According to r2SCAN meta-GGA, Y3AsSe2 (space group Immm) has a heat of formation of -2.00 eV per atom. At the PBE0 level, orthorhombic AuCsF4 (space group Immm) shows a heat of formation of -1.84 eV per atom. According to r2SCAN meta-GGA, orthorhombic ZnBa2F6 (space group Cmce) has a heat of formation of -3.67 eV per atom. At the r²SCAN+U level, tetragonal Ni37O40 (space group I4/mmm) shows a heat of formation of -1.19 eV per atom. According to r2SCAN meta-GGA, tetragonal Pd8Se (space group I4/mmm) has a heat of formation of -0.02 eV per atom. According to r2SCAN meta-GGA, Ba4Cu3Mn2O4S4 (space group Ibam) has a heat of formation of -1.84 eV per atom. According to HSE06 hybrid DFT, rhombohedral Ga4CdAs4S (space group R3m) has a heat of formation of -0.51 eV per atom. At the r²SCAN+rVV10 level, tetragonal Ag2KPS4 (space group I-42m) shows a heat of formation of -0.59 eV per atom. According to r²SCAN+rVV10, monoclinic CdCu2SiSe3S (space group Cm) has a heat of formation of -0.50 eV per atom. At the r2SCAN meta-GGA level, tetragonal Co3MoTi4 (space group P4/mmm) shows a heat of formation of -0.30 eV per atom. According to r²SCAN+rVV10, tetragonal BeLi2SiS4 (space group I-4) has a heat of formation of -1.23 eV per atom. According to optB86b-vdW, rhombohedral LiSbF6 (space group R-3) has a heat of formation of -2.60 eV per atom.